Formula  System  Method  Remark  Initial-state Zn 1s binding-energy shift (relative to its element's mean in the defect-free film) [eV]  Initial-state Zn 1s binding-energy shift (relative to the same atom without the defect) [eV]
a-GaZnO (Ga:Zn = 1:5)  Zn atom (bonded to 5 O; to 4 O without the defect; 3.62 Å from the defect) at an O vacancy with one H 2.8 Å away (charge -1; as H on metal; the missing O was bonded to 1 Ga and 2 Zn; the metals nearest to the vacant site are Zn at 1.5 Å, Ga at 1.6 Å, Zn at 1.9 Å, Zn at 3.2 Å and Zn at 3.5 Å)  r2SCAN  not checked against measurements; a learned potential made the glass; metals trap two of the electrons, and in HSE06 such forms are almost never as stable as charge +1; without the cell's charged background, about 0.2 eV higher per unit of positive charge; with the core hole its sign may differ  -0.07  -0.34
a-InZnO (In:Zn = 1:5)  Zn atom (bonded to 4 O; 2.92 Å from the defect) at interstitial H (charge -1; as H on metal; nearest metals In at 1.8 Å, Zn at 2.7 Å, In at 2.8 Å, Zn at 2.9 Å and Zn at 2.9 Å)  r2SCAN  not checked against measurements; a learned potential made the glass; usually not the lowest form at this charge; includes a lasting rearrangement of the glass; without the cell's charged background, about 0.2 eV higher per unit of positive charge; with the core hole its sign may differ  0.26  0.00
amorphous In-Ga-Zn oxide (In:Ga:Zn = 1:1:4)  Zn atom (bonded to 5 O; 3.68 Å from the defect) at interstitial H (charge -1; as H on metal; nearest metals Zn at 1.6 Å, Ga at 2.2 Å, Ga at 2.6 Å, Ga at 3.0 Å and Zn at 3.1 Å)  r2SCAN  not checked against measurements; a learned potential made the glass; usually not the lowest form at this charge; includes a lasting rearrangement of the glass; without the cell's charged background, about 0.2 eV higher per unit of positive charge; with the core hole its sign may differ  0.15  0.04
a-GaZnO (Ga:Zn = 1:2)  Zn atom (with a share of the trapped electrons; neighbours O at 1.94, 1.98 and 2.00 Å; nearest metal Zn at 2.50 Å; 1.76 Å from the defect) at an O vacancy with one H 3.9 Å away (charge -1; as H on metal; the missing O was bonded to 4 Zn; the metals nearest to the vacant site are Zn at 1.6 Å, Zn at 1.8 Å, Zn at 1.9 Å, Zn at 2.1 Å and Zn at 2.9 Å)  r2SCAN  not checked against measurements; a learned potential made the glass; it may ionize in a larger cell; metals trap two of the electrons, and in HSE06 such forms are almost never as stable as charge +1; without the cell's charged background, about 0.2 eV higher per unit of positive charge; with the core hole its sign may differ  0.32  0.78
In-Ga-Zn oxide (amorphous, 1:3:6 metal atomic ratio)  Zn atom (bonded to 4 O; 3.31 Å from the defect) at an O vacancy (charge 0; the missing O was bonded to 1 Ga and 3 Zn; nearest metals Zn at 1.4 Å, Ga at 1.6 Å, Zn at 2.4 Å, Zn at 2.6 Å and Zn at 3.3 Å)  r2SCAN  not checked against measurements; a learned potential made the glass; includes a lasting rearrangement of the glass; with the core hole its sign may differ  0.23  -0.13